Sn3AuLi2Sr3 (R32, No. 155)
functional: PBEsol
D(E) averaged from about 0.4 eV below to about 0.4 eV above EF: 0.315 states/eV per atom
highest zone-center phonon frequency of the computed cell: 351.3 1/cm

Ag2RhMg6 (P-3m1, No. 164)
functional: r2SCAN-L
D(E) averaged from about 0.4 eV below to about 0.4 eV above EF: 0.361 states/eV per atom

Na9Li6Mg (Pm-3m), far pair
functional: PBEsol
D(E) averaged from about 0.4 eV below to about 0.4 eV above EF: 0.506 states/eV per atom

Pt3NiCuAl7 (Amm2), neutral Al vacancy (site 3 of 5), 24-atom cell
functional: r2SCAN+SOC
D(E) averaged from about 0.4 eV below to about 0.4 eV above EF: 0.500 states/eV per atom

Mo5Nb4 (P-3m1, No. 164), neutral molybdenum vacancy defect (next to 8 Nb), calculated in a cell of 36 atoms
functional: HSE06
D(E) averaged from about 0.4 eV below to about 0.4 eV above EF: 0.510 states/eV per atom

CeNiZn (P-62m), neutral Ni vacancy (9-fold site), 27-atom cell
functional: r2SCAN
D(E) averaged from about 0.4 eV below to about 0.4 eV above EF: 2.083 states/eV per atom

Y3Ir2RhZn3 (P-62m), Pd substituting for Ir, 25% Pd
functional: revTPSS
D(E) averaged from about 0.4 eV below to about 0.4 eV above EF: 0.542 states/eV per atom

WNb3Si2C6 (P3m1, No. 156)
functional: SOGGA11
D(E) averaged from about 0.4 eV below to about 0.4 eV above EF: 0.453 states/eV per atom

Mo6PtAl (P-4m2), neutral Al-on-Pt antisite, 32-atom cell
functional: OFR2
D(E) averaged from about 0.4 eV below to about 0.4 eV above EF: 0.689 states/eV per atom

Zr3SSe3Te2 (P3m1, No. 156), arsenic replacing tellurium (site 1 of 2), 1 of 8 replaced
functional: HSE06+D3(BJ)
D(E) averaged from about 0.4 eV below to about 0.4 eV above EF: 0.137 states/eV per atom

V5Sb4 (I4/m, No. 87), molybdenum replacing vanadium (12-fold site), 1 of 15 replaced
functional: r2SCAN
D(E) averaged from about 0.4 eV below to about 0.4 eV above EF: 0.676 states/eV per atom

CuAuLaCa (F-43m, No. 216), europium replacing calcium, 1 of 8 replaced
functional: r2SCAN
D(E) averaged from about 0.4 eV below to about 0.4 eV above EF: 0.740 states/eV per atom
spin polarization P close to the Fermi level: 11.91 %
total spin magnetic moment of the cell: 7.089 Bohr magnetons
maximum local spin moment: 6.884 Bohr magnetons

Au6Mg (P4/mmm, No. 123), neutral gold vacancy defect (8-fold site), calculated in a cell of 28 atoms
functional: HISS
D(E) averaged from about 0.4 eV below to about 0.4 eV above EF: 0.224 states/eV per atom

In3Ni2 (P-3m1, No. 164), bismuth replacing indium (11-fold site), 1 of 18 replaced
functional: HISS
remark: doubtful: the average over energy may be far from the value at the Fermi level itself, and can even change the other way
D(E) averaged from about 0.4 eV below to about 0.4 eV above EF: 0.239 states/eV per atom

Cu4Sr2GeP3 (P-4m2, No. 115)
functional: PBEsol
D(E) averaged from about 0.4 eV below to about 0.4 eV above EF: 0.294 states/eV per atom

HfW3Mo4N8 (Pm), O substituting for N (site 2 of 8), 1 in 16
functional: r2SCAN
D(E) averaged from about 0.4 eV below to about 0.4 eV above EF: 0.333 states/eV per atom